Crystal, Symmetry, Case, Functional, Result
Lu2O2IBr, R-3m, -, rev-vdW-DF2, net spin moment 0.00 μB/atom
testibiopalladite (PdSbTe), -, -, r²SCAN, net spin moment 0.00 μB/atom
ReBeB4, "P-6m2, hexagonal", -, r²SCAN, E_form -0.15 eV per atom
Li3AlF6, "C2, monoclinic", -, PBEsol, net spin moment 0.00 μB/atom
L12 VRh3, -, -, r²SCAN, calculated band gap 0.00 eV
Li2ZnSe2, R3m, -, r²SCAN, mass density 3.89 g cm⁻³; decomposition energy ΔEd (compound minus competing phases) 18 meV atom⁻¹; cohesive energy 3.12 eV per atom
Na2CuP, "Cmcm, orthorhombic", "gap: own, wavelength: 589, thickness: 500", r2SCAN+rVV10, calculated absorption onset offset E_onset − Eg 0.44 eV; calculated Kane energy at the minimum direct band gap 0.56 eV; difference in optical absorption threshold between polarizations 0.45 eV; photovoltaic efficiency limit for an absorber thickness of 500 nm 19.2 %; n at 589 nm 2.66; birefringence Δn at 589 nm 1.942
Pd4PtAlI2, "I4/mmm, tetragonal", -, r2SCAN+rVV10, mean atomic volume 20.3 Å³ per atom
BaGaGeH, "P3m1, trigonal", start: r²SCAN, GW (G0W0 from r2SCAN), calculated band gap 0.94 eV
Ni5AlSe, "P4/mmm, tetragonal", -, r²SCAN, mean atomic volume 12.0 Å³ per atom
HfCrSi, "Pnma, orthorhombic", -, r²SCAN, mass density 9.04 g cm⁻³; decomposition energy ΔEd (compound minus competing phases) -27 meV atom⁻¹; cohesive energy 5.44 eV per atom; N(EF) 0.53 per eV per atom
BaSrYH7, "Cm, monoclinic", -, HSE06, calculated minimum direct band gap 2.55 eV